Within PBEsol+D3, monoclinic BiTeS(010) surface [C2/m] (6.4-Å-thick slab) is found to have a work function of 4.1 eV.
Within PBEsol, the neutral Mg_{Zn} defect in orthorhombic ZnLaMg4 [Pmma] (simulation box of 24 atoms) is found to have a N(E) within ~0.4 eV of E_F of 0.577 states/eV per atom.
Within rVV10, a sheet of monoclinic Ga6Te4SeS [Cm] (1 monolayer) is found to have a cleaving energy of 0.3 J m-2.
cubic CoCr2Ge [F-43m] was studied in LDA (remark: doubtful), where its N(E) within ~0.4 eV of E_F equals 1.025 states/eV per atom, its spin polarization P close to the Fermi level equals 53.82 % and its largest single-site spin moment (m_max) equals 1.279 Bohr magnetons.
Within r2SCAN, the neutral C_{N} defect (site 1 of 4) in monoclinic Nb2Zr3CN4 [Cm] (30-atom cell, μ_i = μ_i(pure element)) is found to have a formation enthalpy of 1.2 eV.
Within SevenNet-l3i5 (machine-learned potential), the Sb_{Co} defect in cubic AlCoMn2 [F-43m] (1 of 8 replaced) is found to have a substitutional energy of 2.2 eV.
Within HSE06, Mn substituting for Ti in Ti3Zn3N [Fd-3m] (1 in 12) is found to have a N(E) within ~0.4 eV of E_F of 0.364 states/eV per atom, a spin polarization P close to the Fermi level of 4.12 %, a net spin magnetic moment per cell of 2.058 Bohr magnetons and a largest single-site spin moment (m_max) of 3.935 Bohr magnetons.
Within TM, tetragonal Ni5Pt2Fe2Mn [P4/mmm] is found to have a N(E) within ~0.4 eV of E_F of 1.104 states/eV per atom, a spin polarization P close to the Fermi level of -34.88 % and a largest single-site spin moment (m_max) of 3.460 Bohr magnetons.